Computed values

[PET-OMAD-S (machine-learned potential)] Bi4S3Se3 (Pmc21): E_form = -0.38 eV per atom
[r2SCAN+rVV10] Ni5Ti3 (P4/mmm): E_form = -0.41 eV per atom
[r²SCAN] Zn2SiGeP4 (I-4): E_form = -0.35 eV per atom
[r²SCAN] Co2PtTi (P21/m): E_form = -0.45 eV per atom
[PBEsol] ordered PbTe0.5Se0.5 (Pmmm): E_form = -0.44 eV per atom
[MACE-MPA-0 (machine-learned potential)] MoCr2W2ZrN6 (P312): E_form = -0.48 eV per atom
[LDA] ZrS2I2 (P-1) (remark: doubtful: it includes the strain energy of another functional's geometry): E_form = -1.31 eV per atom
[PBEsol] Cd2Hg2Zn4SeS7 (Pm): E_form = -0.56 eV per atom
[MACE-MPA-0 (machine-learned potential)] Ni6PdFe2 (C2/m): E_form = -0.05 eV per atom
[rev-vdW-DF2] ZnPd2Mg6 (P-3m1) (remark: doubtful: it includes the strain energy of another functional's geometry): E_form = -0.31 eV per atom
[LDA] ZnCN2 (R-3m) (remark: doubtful: it includes the strain energy of another functional's geometry): E_form = -0.19 eV per atom
[LDA] Al2AgSrSi (Imm2) (remark: doubtful: it includes the strain energy of another functional's geometry): E_form = -0.35 eV per atom
[optPBE-vdW] Li9SiGe2 (Immm): E_form = -0.32 eV per atom
[r²SCAN] BiTiSe2 (P-6m2): E_form = -0.89 eV per atom
[PBEsol] CuBaAs (I41md): E_form = -0.72 eV per atom
[PBEsol] ZnCo2RhSc4 (R-3m): E_form = -0.50 eV per atom